We ran r2SCAN on r2SCAN+rVV10 geometries on 2H-WS2 (P63/mmc) with Br on 1.56% of the S sites (5.7×10²⁰ cm⁻³) (bulk layered crystal, periodic array of neutral dopants, at the undoped r2SCAN+rVV10 lattice, no spin-orbit coupling) (remark: the same calculation in HSE06 missed its lab check) and found that its computed change in the band gap (undoped host with as many electrons in jellium) is -0.002 eV.

We ran TASK on r2SCAN geometries on SiGe (F-43m) with Al on 6.25% of the Si sites (1.5×10²¹ cm⁻³) (ordered alloy, periodic array of neutral dopants, at the undoped r2SCAN lattice, no spin-orbit coupling) (remark: the same calculation in HSE06 missed its lab check) and found that its computed change in the band gap (undoped host with as many holes in jellium) is 0.035 eV, its optical effective mass (undoped host with as many holes in jellium) is 0.322 m_e and its unscreened plasma energy (undoped host with as many holes in jellium) is 2.50 eV.

We ran HSE06 on r2SCAN geometries on the F-43m InP host with selenium incorporated at 3.7% of the phosphorus lattice positions (7.3×10²⁰ cm⁻³) (ordered doping with neutral centers, lattice parameters constrained to undoped r2SCAN+rVV10 values, excluding spin-orbit coupling) (remark: this method missed its lab check) and found that its computed change in the band gap (undoped host with as many electrons in jellium) is -0.043 eV.

When indium-doped Si3Ge (P-4m2) containing 7.5×10²⁰ cm⁻³ of substitutional In_Ge (6.25% of that sublattice) (neutral dopants arranged periodically in an ordered alloy, fixed undoped r2SCAN cell, without spin-orbit interaction) is calculated with LAK on r2SCAN geometries (remark: the same calculation in HSE06 missed its lab check), the computed change in the band gap (undoped host with as many holes in jellium) is 0.015 eV, the optical effective mass (undoped host with as many holes in jellium) is 0.360 m_e and the unscreened plasma energy (undoped host with as many holes in jellium) is 1.70 eV.

When the F-43m SiGe host with bismuth incorporated at 3.7% of the silicon lattice positions (8.7×10²⁰ cm⁻³) (neutral dopants arranged periodically in an ordered alloy, fixed undoped r2SCAN cell, without spin-orbit interaction) is calculated with TASK on r2SCAN geometries (remark: the same calculation in HSE06 missed its lab check), the computed change in the band gap (undoped host with as many electrons in jellium) is -0.029 eV, the optical effective mass (undoped host with as many electrons in jellium) is 0.359 m_e and the unscreened plasma energy (undoped host with as many electrons in jellium) is 1.82 eV.

When Ge (Fd-3m) with Sb on 0.781% of the Ge sites (3.4×10²⁰ cm⁻³) (periodic array of neutral dopants, at the undoped r2SCAN lattice, no spin-orbit coupling, conduction band edge taken at L) is calculated with LAK on r2SCAN geometries (remark: the same calculation in HSE06 missed its lab check), the computed change in the band gap (undoped host with as many electrons in jellium) is -0.004 eV.

We ran r²SCAN on boron-doped silicon (Fd-3m) with a substitutional dopant concentration of 2.3×10²⁰ cm⁻³ (0.463 at.%) (periodic dopants in charge state q = 0, undoped lattice parameters from r2SCAN, w/o SOC) (remark: the same calculation in HSE06 missed its lab check) and found that its computed change in the band gap (undoped host with as many holes in jellium) is 0.005 eV, its optical effective mass (undoped host with as many holes in jellium) is 0.333 m_e and its unscreened plasma energy (undoped host with as many holes in jellium) is 0.975 eV.

When a 3C-SiC crystal (F-43m) with 1.8×10²¹ antimony atoms per cubic centimeter incorporated on 3.7% of its silicon sites (periodic dopants in charge state q = 0, undoped lattice parameters from r2SCAN, w/o SOC) is calculated with r²SCAN (remark: the same calculation in HSE06 missed its lab check), the computed change in the band gap (undoped host with as many electrons in jellium) is -0.016 eV, the optical effective mass (undoped host with as many electrons in jellium) is 0.380 m_e and the unscreened plasma energy (undoped host with as many electrons in jellium) is 2.55 eV.

We ran TASK on r2SCAN geometries on Si3Ge (P-4m2) with Sb on 2.08% of the Si sites (7.5×10²⁰ cm⁻³) (ordered alloy, periodic array of neutral dopants, site beside 2 Si and 2 Ge, at the undoped r2SCAN lattice, site symmetry mm2, no spin-orbit coupling) (remark: the same calculation in HSE06 missed its lab check; another form is close in energy, and other methods may prefer it) and found that its computed change in the band gap (undoped host with as many electrons in jellium) is -0.025 eV.

We ran LAK on r2SCAN geometries on the F-43m phase of GaAs with Cd-for-Ga substitution at 6.25% of the Ga positions (doping level 1.4×10²¹ cm⁻³) (periodic dopants in charge state q = 0, undoped lattice parameters from r2SCAN, w/o SOC) (remark: the same calculation in HSE06 missed its lab check) and found that its computed change in the band gap (undoped host with as many holes in jellium) is 0.001 eV, its rise of the absorption edge (undoped host with as many holes in jellium) is 0.626 eV, its optical effective mass (undoped host with as many holes in jellium) is 0.456 m_e and its unscreened plasma energy (undoped host with as many holes in jellium) is 2.04 eV.

When bulk ZnO (P63mc) in which boron occupies 6.25% of the zinc positions (impurity density 2.6×10²¹ cm⁻³) (periodic dopants in charge state q = 0, undoped lattice parameters from r2SCAN, w/o SOC) is calculated with r²SCAN (remark: the same calculation in HSE06 missed its lab check), the computed change in the band gap (undoped host with as many electrons in jellium) is -0.057 eV, the rise of the absorption edge (undoped host with as many electrons in jellium) is 1.958 eV, the optical effective mass (undoped host with as many electrons in jellium) is 0.583 m_e and the unscreened plasma energy (undoped host with as many electrons in jellium) is 2.50 eV.

We ran LAK on r2SCAN geometries on phosphorus-doped germanium (Fd-3m) with a substitutional dopant concentration of 8.1×10²⁰ cm⁻³ (1.85 at.%) (periodic neutral impurities, r2SCAN lattice of the undoped host, spin-orbit coupling neglected, conduction band minimum taken at the L point) (remark: the same calculation in HSE06 missed its lab check) and found that its computed change in the band gap (undoped host with as many electrons in jellium) is -0.008 eV.

When InP (F-43m) with S on 3.7% of the P sites (7.3×10²⁰ cm⁻³) (periodic array of neutral dopants, at the undoped r2SCAN+rVV10 lattice, no spin-orbit coupling) is calculated with TASK on r2SCAN geometries (remark: the same calculation in HSE06 missed its lab check), the computed change in the band gap (undoped host with as many electrons in jellium) is -0.026 eV.

When the F-43m phase of GaAs with Be-for-Ga substitution at 6.25% of the Ga positions (doping level 1.4×10²¹ cm⁻³) (periodic dopants in charge state q = 0, undoped lattice parameters from r2SCAN, w/o SOC) is calculated with r²SCAN (remark: the same calculation in HSE06 missed its lab check), the computed change in the band gap (undoped host with as many holes in jellium) is 0.012 eV, the rise of the absorption edge (undoped host with as many holes in jellium) is 0.650 eV, the optical effective mass (undoped host with as many holes in jellium) is 0.439 m_e and the unscreened plasma energy (undoped host with as many holes in jellium) is 2.08 eV.

When GaAs (F-43m) with Ge on 3.12% of the As sites (6.9×10²⁰ cm⁻³) (periodic array of neutral dopants, at the undoped r2SCAN lattice, no spin-orbit coupling) is calculated with r²SCAN (remark: the same calculation in HSE06 missed its lab check), the computed change in the band gap (undoped host with as many holes in jellium) is 0.006 eV, the rise of the absorption edge (undoped host with as many holes in jellium) is 0.422 eV, the optical effective mass (undoped host with as many holes in jellium) is 0.411 m_e and the unscreened plasma energy (undoped host with as many holes in jellium) is 1.52 eV.